Calculated properties

Zr3S5Te (P3m1), at 6 GPa / rVV10 (remark: without LO-TO splitting) / maximum zone-center phonon frequency (no LO-TO splitting) 353 cm⁻¹
orthorhombic cadmium orthostannate / PET-MAD-S 1.6+D3(BJ) (machine-learned potential) / κl,avg (300 K) 7.538 W m⁻¹ K⁻¹ / mean κ_lat of the monoisotopic crystal at room temperature 7.634 W m⁻¹ K⁻¹
Ag3NbSe3Te (R3m) / PET-OMAD-S (machine-learned potential) / shear modulus (VRH average) 11.94 GPa / polycrystalline Young's modulus (Hill) 30.82 GPa / C11 42.78 GPa / C12 16.73 GPa / C13 18.20 GPa / C33 31.26 GPa
Sr2Sb2O2S3 (C2/m), +2.4% biaxial strain in the (001) plane, other dimensions held / PBEsol / energy relative to the unstrained structure 9.241 meV/atom / ⟨σ∥⟩ (tension positive) 2.696 GPa